[r2SCAN+rVV10] unsupported 4-cation-layer (011) slab cleaved from ferroelectric o-HfO2 (Pca21), polar axis along c, 1×2 cell, 1 O²⁻ moved from the negative to the positive face per 74 Å² cell, face polarity as cut (remark: not checked against measurements; the film left that phase as it relaxed, and what it became depends on the search): mean d(M–O_2c) at the P⁺ surface = 1.99 angstrom, average net atomic charge (Bader) of oxygen with 2 cation neighbors at the polarization's positive face = -1.23 e, mean d(M–O_3c) at the P⁺ surface = 2.11 angstrom, average net atomic charge (Bader) of oxygen with 3 cation neighbors at the polarization's positive face = -1.29 e
[r2SCAN+rVV10] a free-standing (111) film of 6 cation layers cut from polar orthorhombic (Pca21) ZrO2, polar axis c, bare (remark: not checked against measurements): average metal–oxygen bond distance for O bonded to 2 cations at the negatively poled surface = 2.00 angstrom, average Bader charge of 2-fold cation-coordinated oxygen at the negatively polarized surface = -1.25 e, average metal–oxygen bond distance for O bonded to 3 cations at the negatively poled surface = 2.15 angstrom, average Bader charge of 3-fold cation-coordinated oxygen at the negatively polarized surface = -1.34 e, average metal–oxygen bond distance for O bonded to 4 cations at the negatively poled surface = 2.21 angstrom, average Bader charge of 4-fold cation-coordinated oxygen at the negatively polarized surface = -1.34 e
[r2SCAN+rVV10] unsupported 4-cation-layer (011) slab cleaved from ferroelectric o-Hf0.5Zr0.5O2 (Pca21), polar axis c, Hf and Zr in alternate planes, 1×2 cell, with 1 × (O²⁻ added on the positive face and O²⁻ taken off on the negative face) per 75 Å² cell, faces named by its polarization as cut (remark: not checked against measurements; the film left that phase as it relaxed, and what it became depends on the search): average metal–oxygen bond distance for O bonded to 2 cations at the negatively poled surface = 2.03 angstrom, average Bader charge of 2-fold cation-coordinated oxygen at the negatively polarized surface = -1.31 e, average metal–oxygen bond distance for O bonded to 3 cations at the negatively poled surface = 2.12 angstrom, average Bader charge of 3-fold cation-coordinated oxygen at the negatively polarized surface = -1.31 e